Within r²SCAN, tetragonal BaSrCu2O4 (#123) is found to have a computed direct gap E_g^dir of 0.79 eV.
monoclinic Ba3Pu2O7 (#12) was studied in r2SCAN+U, where its computed direct gap E_g^dir equals 1.90 eV and its computed SOC-corrected band gap equals 1.61 eV.
monoclinic AgZnInTe3 (#8) was studied in HSE, where its computed direct gap E_g^dir equals 1.02 eV, its computed SOC-corrected band gap equals 0.86 eV and its computed lowest direct energy gap with spin–orbit effects equals 0.86 eV.
Within HSE, orthorhombic Na4Au2BiAs (#38) is found to have a computed direct gap E_g^dir of 0.74 eV, a computed SOC-corrected band gap of 0.49 eV and a computed lowest direct energy gap with spin–orbit effects of 0.49 eV.
AgAlSnTe4 (I-4) was studied in HSE, where its computed direct gap E_g^dir equals 1.61 eV, its computed SOC-corrected band gap equals 0.93 eV and its computed lowest direct energy gap with spin–orbit effects equals 1.33 eV.
Within HSE, orthorhombic K2NiVS4 (#70) is found to have a computed direct gap E_g^dir of 2.03 eV.
KNaRhF6 (P312) was studied in r²SCAN, where its computed direct gap E_g^dir equals 0.56 eV.
monoclinic Ba6Te3SeS2 (#12) was studied in HSE, where its computed direct gap E_g^dir equals 2.71 eV, its computed SOC-corrected band gap equals 2.10 eV and its computed lowest direct energy gap with spin–orbit effects equals 2.55 eV.
trigonal Ba2Cu2FeF11 (#145) was studied in r2SCAN+U, where its computed direct gap E_g^dir equals 3.38 eV.
rhombohedral CrVSe3 (#148) was studied in HSE, where its computed direct gap E_g^dir equals 0.56 eV.
La2GaAlO6 (C2/m) was studied in HSE, where its computed direct gap E_g^dir equals 5.44 eV and its computed SOC-corrected band gap equals 5.32 eV.
Within HSE, tetragonal K5PdAuO2 (#123) is found to have a computed direct gap E_g^dir of 1.09 eV, a computed SOC-corrected band gap of 0.91 eV and a computed lowest direct energy gap with spin–orbit effects of 1.00 eV.
Within HSE, orthorhombic C8H3F2NO (#19) is found to have a computed direct gap E_g^dir of 3.80 eV and a computed SOC-corrected band gap of 3.80 eV.
triclinic Ac2UNpO8 (#2) was studied in r²SCAN, where its computed direct gap E_g^dir equals 0.68 eV and its computed SOC-corrected band gap equals 0.53 eV.
trigonal CoRhIO6 (#163) was studied in HSE, where its computed direct gap E_g^dir equals 2.89 eV and its computed SOC-corrected band gap equals 2.52 eV.
Within r2SCAN+U+rVV10, monoclinic V3OF11 (#7) is found to have a computed direct gap E_g^dir of 2.07 eV.